DFT results

formula	symmetry	case	theory	remark	result
gas-phase dissociation GaCl2(NEt2) → GaCl(NEt2) + Cl	-	-	ωB97M-V//ωB97X-D3(BJ)	not checked against measurements	bond cleavage energy at 0 K 4.35 eV
clean Si-Co-Si trilayer-terminated CoSi<sub>2</sub>(111)	-	N atom (in C8H21N2Si; bonded to 2 C and Si, and to Si of the surface; one of 2 alike) of reacted SiH2(NEt2)2 (split into C8H21N2Si (on Co and Si) and H (on Co)), coverage 0.91 per nm²	PBEsol ΔSCF on r2SCAN+rVV10 geometries	not checked against measurements; other products may be lower	core-level N 1s binding-energy shift (relative to N bonded to 2 C and Si in gaseous SiH2(NEt2)2, after adding the adsorbate-free surface's work function) 0.99 eV
gas-phase release of a singly charged fluorine cation from CF₃OCHF₂⁺ to form CHF₂OCF₂	-	parent molecule: difluoromethyl trifluoromethyl ether	ωB97M-V//ωB97X-D3(BJ)	not checked against measurements; the ion is at best metastable	fragmentation energy at 0 K 10.34 eV
reaction Ru(acac)3(g) + 24 O3(g) → Ru(s) + 15 CO2(g) + 21/2 H2(g) + 24 O2(g)	-	acac: acetylacetonate	rev-vdW-DF2	this method missed its lab check, putting depositions too far uphill	electronic energy of reaction -77.02 eV; thermodynamic driving force as ΔG of reaction at 200 °C, each gas at 1 bar -94.39 eV; thermodynamic driving force as ΔG of reaction at 300 °C, each gas at 1 bar -97.67 eV; thermodynamic driving force as ΔG of reaction at 400 °C, each gas at 1 bar -100.91 eV
non-crystalline InGaZnO<sub>4</sub>	-	In atom (bonded to 5 O; 3.04 Å from the defect) at interstitial H (charge +1; as a hydroxyl; nearest metals In at 2.5 Å, Ga at 2.6 Å, Ga at 2.7 Å, Zn at 2.7 Å and In at 3.0 Å)	HSE06 on r2SCAN geometries	such values missed their lab check, which had only other elements; a learned potential made the glass	C_Q (e²qQ/h) of ¹¹⁵In -244 MHz
gas-phase reaction Ca(OiPr)2 → Ca(OH)(OiPr) + propene	-	-	PBE0-D3(BJ)	-	absolute wavenumber of the transition state's imaginary normal mode 681 cm-1; breaking C-H bond length in the transition state 1.701 Å; breaking O-C bond length in the transition state 1.574 Å; internuclear distance of the partially formed O-H bond in the activated complex 1.062 Å
amorphous phase of In-Ga-Zn-O with 4:2:3 cation stoichiometry	-	In atom (with a share of the trapped electrons; neighbours O at 2.16, 2.22 and 2.26 Å; H at 2.28 Å; nearest metal In at 2.80 Å; 1.71 Å from the defect) at an O vacancy holding one H (charge -1; as H on metal; the missing O was bonded to 2 In and 1 Zn; nearest metals In at 1.7 Å, In at 2.1 Å, Zn at 2.1 Å, In at 3.4 Å and In at 3.5 Å)	LAK ΔSCF on r2SCAN geometries	not checked against measurements; a learned potential made the glass; metals trap two of the electrons, and in HSE06 such forms are almost never as stable as charge +1; without the cell's charged background, about 0.2 eV higher per unit of positive charge	E<sub>B</sub>(In 3d) − ⟨E<sub>B</sub>(In 3d, defect-free film)⟩ 0.19 eV
dissociation of adsorbed SiHF<sub>3</sub> into SiHF<sub>2</sub>* and F* on Si-terminated TaSi<sub>2</sub>(10-12)	-	-	harmonic transition-state theory on r2SCAN+rVV10//rev-vdW-DF2	the same calculation in rev-vdW-DF2 missed its lab check on barriers; a lower path, on which other bonds change too, may exist	base-10 logarithm of the forward reaction rate constant in s⁻¹ at 200 °C 2.9; base-10 logarithm of the forward reaction rate constant in s⁻¹ at 300 °C 4.4; base-10 logarithm of the forward reaction rate constant in s⁻¹ at 400 °C 5.5; 300 °C reverse rate constant per site at unit coverages, log10(k/s⁻¹) 4.2; log10 of the reaction probability per gas-surface collision at 300 °C -8.6
CaTiO<sub>3</sub> (perovskite, 8 f.u. cell, 1 Ga in place of Ti, 1 F in place of O)	-	lowest arrangement found, stress-free, space group P1, pseudocubic axes a ≤ b ≤ c	r2SCAN+rVV10	not checked against measurements; functionals disagree on how polar it is; includes local shifts around the defects	site-averaged Ti polar displacement δ<sub>a</sub> 0.011 Å; mean Ti polar displacement ⟨u<sub>b</sub>⟩ 0.004 Å; mean polar displacement Δ_Ti along c 0.049 Å
HfZrO4	Pc	Cu on Hf's site, net spin 4 μB at charge +1 and 3 μB at charge 0	r2SCAN + one-dimensional multiphonon theory with HSE06 coupling	one charge is never the lowest (negative U); the same atoms are lower as another defect; the spin is unsure; one charge would lose its carrier to a band; the host also self-traps holes; from an extrapolated curve; such values missed their lab check badly, and real capture can be far faster	hole capture cross-section σ<sub>p</sub> at 300 K via direct multiphonon emission, defect charge q = 0 before capture 2.5e-19 cm²
amorphous phase of In-Ga-Zn-O with 3:1:2 cation stoichiometry	-	H atom (neighbours Ga at 1.59 Å (which has 3 O), In at 2.03 Å (4 O); nearest O at 2.55 and 2.80 Å) at an O vacancy holding one H (charge +1; as H on metal; the missing O was bonded to 1 In, 1 Ga and 2 Zn; nearest metals Ga at 1.7 Å, In at 2.2 Å, Zn at 2.9 Å, Zn at 3.0 Å and Zn at 3.0 Å)	HSE06 on r2SCAN geometries	such values missed their lab check, which had only other elements; a learned potential made the glass; includes a lasting rearrangement of the glass	electric quadrupole coupling constant C_Q of the ²H nucleus 0.070 MHz; electric field gradient asymmetry parameter 0.41
hexagonal Os (osmium)	P6<sub>3</sub>/mmc	substrate-free layer, 4.97 nm thick, parallel to the (0001) plane, 23 atomic layers, 300 K, current along [11-20]	PBEsol on rescaled r2SCAN geometries	not checked against measurements	Sharvin conductance per unit width with E<sub>F</sub> shifted by -0.2 eV 76.6 G₀/nm; Sharvin conductance per unit width with E<sub>F</sub> shifted by -0.1 eV 76.5 G₀/nm; Sharvin conductance per unit width with E<sub>F</sub> shifted by +0.1 eV 80.0 G₀/nm; Sharvin conductance per unit width with E<sub>F</sub> shifted by +0.2 eV 79.9 G₀/nm